First-principles data

| Crystal | Symmetry | Theory | Mean atomic volume [Å³ per atom] |
|---|---|---|---|
| Ti3Po2O10 | Pbcn | HSE06 | 11.5 |